Computed values

BaMnO3 [R3m], under biaxial strain of +4.5% in the (0001) plane, other dimensions fixed by optB88-vdW (remark: doubtful) => harmonic mean of the directional hole effective masses 3.479 mₑ
In2GaP3 [Imm2], +1.5% uniaxial strain parallel to [100] by LDA => harmonic mean of the directional hole effective masses 0.149 mₑ, strain-induced change in total energy 1.592 meV/atom, uniaxial stress (tension positive) 1.509 GPa
RbLiCd2Cl6 [P4/mmm], at 3 GPa by PBE (remark: doubtful) => harmonic mean of the directional hole effective masses 0.606 mₑ
ordered KTa0.5Nb0.5O3 [P4/mmm], [110], [001] shear strain component = +1.5% by PBEsol (remark: doubtful) => harmonic mean of the directional hole effective masses 1.453 mₑ
In2GaAlS5O [Cm], -3.6% uniaxial strain parallel to [010] by mBJ (remark: doubtful) => harmonic mean of the directional hole effective masses 0.754 mₑ
ordered AlP0.5As0.25Sb0.25 [Pmm2] by LDA => harmonic mean of the directional hole effective masses 0.364 mₑ
Ga2B3N3P2 [Cm], under 5 GPa by r2SCAN => harmonic mean of the directional hole effective masses 0.366 mₑ
GeSc4Te7 [P-3m1] by rev-vdW-DF2 => harmonic mean of the directional hole effective masses 0.349 mₑ
Ge5HfN8 [I-4] by PBEsol (remark: doubtful) => harmonic mean of the directional hole effective masses 0.998 mₑ
Li8PbO6 [R-3], +0.8% uniaxial strain parallel to [0001] by WC (remark: doubtful) => harmonic mean of the directional hole effective masses 1.557 mₑ
ordered Ba0.5Sr0.5Mg2Bi2 [P-3m1], -1.2% uniaxial strain parallel to [1-100] by PBEsol => harmonic mean of the directional hole effective masses 0.080 mₑ
YSc2InN4 [I4/mmm] by PBE (remark: doubtful) => harmonic mean of the directional hole effective masses 0.535 mₑ